MgZn3S4 [P3m1], neutral V_S defect (site 3 of 4), (0001) biaxial strain ε = +1%, 32-atom cell, relative to the pure elements by PBE+D3 (remark: doubtful: it includes the strain energy of another functional's geometry) → defect formation energy 4.0 eV
Mg4ZnO5 [I4/m], neutral V_O defect (next to 4 Mg and 2 Zn), 40-atom supercell, elemental reference states by PW91 (remark: doubtful: it includes the strain energy of another functional's geometry) → defect formation energy 5.8 eV
Li2MgMn3O8 [R-3m], neutral Mn_Li defect, 28-atom supercell, elemental reference states by r²SCAN+rVV10 (remark: doubtful: it includes the strain energy of another functional's geometry) → defect formation energy 0.8 eV
AgCuAs2S2 [Pmn21], neutral Cu-on-S antisite (next to 3 Ag and 1 As), 24-atom cell, from the pure elements by PBE → defect formation energy 2.0 eV
Lu2FeAl3 [R-3m], neutral V_Lu defect, 24-atom supercell, elemental reference states by r2SCAN (remark: doubtful: it includes the strain energy of another functional's geometry) → defect formation energy 2.5 eV
InSbNi2O6 [R3], neutral V_Sb defect, 40-atom supercell, elemental reference states by TPSS (remark: not the ground state; doubtful: it includes the strain energy of another functional's geometry) → defect formation energy 7.4 eV
LaYNb2O8 [C2], neutral Nb_i defect, 24-atom supercell, elemental reference states by revPBE (remark: doubtful: it includes the strain energy of another functional's geometry) → defect formation energy 3.0 eV
NbWC2 [P-6m2], neutral Nb vacancy, 32-atom cell, from the pure elements by r2SCAN → defect formation energy 3.9 eV